DFT results

Q: What does HSE06 on r2SCAN geometries give for an O atom (bonded to 3 In; to 4 In without the defect; 1.60 Å from the defect) at interstitial H (charge +1; as a hydroxyl; nearest metals In at 2.6 Å, In at 2.6 Å, In at 2.6 Å, In at 2.8 Å and In at 3.2 Å) in amorphous In-Ga-O with In:Ga = 3:1 (remark: such values missed their lab check; a learned potential made the glass; includes a lasting rearrangement of the glass)?
A: The ¹⁷O quadrupolar coupling constant C_Q is -1.79 MHz.

Task: estimate the LAK on r2SCAN geometries result for an O atom (bonded to 1 In and 2 Ga; 3.22 Å from the defect) at an O vacancy holding one H (charge -1; as H on metal; the missing O was bonded to 3 Ga; nearest metals Ga at 1.6 Å, In at 2.2 Å, Ga at 2.3 Å, Ga at 2.9 Å and Ga at 3.4 Å) in amorphous In-Ga oxide (In:Ga = 1:2) (remark: such values missed their lab check; a learned potential made the glass; metals trap two of the electrons, and in HSE06 such forms are almost never as stable as charge +1).
Answer: ¹⁷O quadrupolar coupling constant C_Q 3.88 MHz

Task: estimate the r2SCAN with semicore states result for an O atom (bonded to 3 Ga at 1.84 to 1.97 Å) in amorphous In-Ga oxide (In:Ga = 1:5) (defect-free, quenched sample 3) (remark: such values missed their lab check; a learned potential made the glass).
Answer: ¹⁷O quadrupolar coupling constant C_Q 5.28 MHz

Task: estimate the r²SCAN result for an O atom (bonded to 2 In and 2 Zn; 3.18 Å from the defect) at an O vacancy (charge +2; the missing O was bonded to 2 In and 2 Zn; nearest metals In at 2.2 Å, Zn at 2.5 Å, Zn at 2.5 Å, Zn at 2.9 Å and Zn at 3.2 Å) in amorphous InGaZnO_x (In/Ga/Zn molar ratio 5/1/6) (remark: such values missed their lab check; a learned potential made the glass; includes a lasting rearrangement of the glass).
Answer: ¹⁷O quadrupolar coupling constant C_Q -2.43 MHz and quadrupolar asymmetry parameter η<sub>Q</sub> 0.66

Task: estimate the r²SCAN result for an O atom (bonded to 2 In and 2 Zn; 3.39 Å from the defect) at an O vacancy (charge +2; the missing O was bonded to 2 In and 2 Zn; nearest metals In at 2.4 Å, In at 2.5 Å, Zn at 2.6 Å, Zn at 2.6 Å and Zn at 3.4 Å) in amorphous In-Zn oxide (In:Zn = 1:5) (remark: such values missed their lab check; a learned potential made the glass).
Answer: ¹⁷O quadrupolar coupling constant C_Q 4.13 MHz and quadrupolar asymmetry parameter η<sub>Q</sub> 0.69

Task: estimate the r²SCAN result for an O atom (bonded to 1 In, 1 Ga and 1 Zn; 3.26 Å from the defect) at an O vacancy with one H 3.9 Å away (charge -1; as H on metal; the missing O was bonded to 1 In and 2 Ga; the metals nearest to the vacant site are In at 1.4 Å, Ga at 1.7 Å, Zn at 2.2 Å, Ga at 2.8 Å and Zn at 3.6 Å) in amorphous InGaZnO_x (In/Ga/Zn molar ratio 1/2/1) (remark: such values missed their lab check; a learned potential made the glass; metals trap two of the electrons, and in HSE06 such forms are almost never as stable as charge +1).
Answer: ¹⁷O quadrupolar coupling constant C_Q -3.56 MHz and quadrupolar asymmetry parameter η<sub>Q</sub> 0.26

Task: estimate the r²SCAN result for an O atom (bonded to 3 In; 1.72 Å from the defect) at interstitial H (charge +1; as a hydroxyl; nearest metals In at 2.3 Å, In at 2.6 Å, In at 2.7 Å, In at 2.9 Å and In at 3.3 Å) in amorphous In-Ga-Zn oxide (In:Ga:Zn = 3:1:1) (remark: such values missed their lab check; a learned potential made the glass; includes a lasting rearrangement of the glass).
Answer: ¹⁷O quadrupolar coupling constant C_Q 4.07 MHz and quadrupolar asymmetry parameter η<sub>Q</sub> 0.63

Q: What does LAK on r2SCAN geometries give for an O atom (bonded to 1 In and 3 Zn at 1.98 to 2.07 Å) in amorphous In-Zn-O with In:Zn = 1:3 (defect-free quenched configuration #5) (remark: such values missed their lab check; a learned potential made the glass)?
A: The ¹⁷O quadrupolar coupling constant C_Q is 3.52 MHz.